DFT results

amorphous HfO2 with 6.7 OH per nm², reaction O-[C6H11]* + MoO2Cl2 → O-MoOCl2(O[C6H11])* at a full inhibitor layer of 3-hexyne (bound by hexyne + H* → C6H11*; 2.5 per nm²), less one molecule per cell,, 1.19 nm² cell by optB88-vdW//r²SCAN+rVV10 (remark: not checked against measurements; from a constrained structure, not a true saddle; one patch of a glass that a learned potential made) → apparent activation energy relative to the separated reactants 0.56 eV, activation barrier from the adsorbed state 1.60 eV
clean (100)-oriented TiN surface, reaction CCTBA → Co2(CO)5(C6H10)* + CO* (CCTBA = dicobalt hexacarbonyl tert-butylacetylene) at a full inhibitor layer of butanethiol (bound by BuSH → C4H9S* + ½ H2; 5.6 per nm²), 1.78 nm² cell by rev-vdW-DF2//r²SCAN+rVV10 (remark: not checked against measurements; from a constrained structure, not a true saddle; the reference layer relaxed to a lower form) → apparent activation energy relative to the separated reactants 6.45 eV, ΔETS = ETS(with inhibitor) − ETS(without inhibitor), best site on each surface 7.85 eV
clean (110) facet of W, reaction [C4H9S]* + MoO2Cl2 → Cl* + [C4H9S]MoO2Cl at a full inhibitor layer of butanethiol (bound by BuSH → C4H9S* + ½ H2; 6.1 per nm²), less one molecule per cell,, 1.48 nm² cell by rev-vdW-DF2//r²SCAN+rVV10 (remark: not checked against measurements; the reference layer relaxed to a lower form; the top may be a constrained point on the way into the layer) → apparent activation energy relative to the separated reactants -0.13 eV
clean (111) facet of Cu, reaction Ru(acac)2(CO)2 → Ru(acac)(CO)2* + acac* (Ru(acac)2(CO)2 = bis(acetylacetonato)dicarbonylruthenium) at a full inhibitor layer of butanethiol (bound by BuSH → C4H9S* + ½ H2; 6.1 per nm²), 1.48 nm² cell by r²SCAN+rVV10 (remark: not checked against measurements; a surface atom is drawn up, over an unknown barrier; from a constrained structure, not a true saddle; its electronic state is in doubt) → apparent activation energy relative to the separated reactants 2.63 eV, activation barrier from the adsorbed state 3.03 eV, ΔETS = ETS(with inhibitor) − ETS(without inhibitor), best site on each surface 4.35 eV
amorphous SiO2 with 4.1 OH/nm², reaction O-H* + SiH2I2 → O-SiH2I* + HI at a full inhibitor layer of (dimethylamino)trimethylsilane (bound by SiMe3(NMe2) + H* → SiC3H9* + C2H7N; 2.8 per nm²), 1.45 nm² cell by ωB97M-V//r²SCAN+rVV10 (remark: not checked against measurements; one patch of a glass that a learned potential made; the slab has a lower form) → apparent activation energy relative to the separated reactants 0.95 eV, activation barrier from the adsorbed state 1.46 eV, ΔETS = ETS(with inhibitor) − ETS(without inhibitor), best site on each surface 0.72 eV, adsorbed-product state energy with respect to the isolated reactants -0.55 eV, ΔE, separated reactants → separated products -0.29 eV
bare Ru(0001), reaction [C4H11O3Si]H* + HfCp(NMe2)3 → [C4H11O3Si]Hf(C5H5)(NMe2)2* + HNMe2 (HfCp(NMe2)3 = (cyclopentadienyl)tris(dimethylamido)hafnium) at a full inhibitor layer of butyltrihydroxysilane (bound by Si(nBu)(OH)3 → SiC4H11O3* + ½ H2; 5.1 per nm²), 1.57 nm² cell by r²SCAN+rVV10 (remark: not checked against measurements; from a constrained structure, not a true saddle) → apparent activation energy relative to the separated reactants 3.21 eV, activation barrier from the adsorbed state 3.91 eV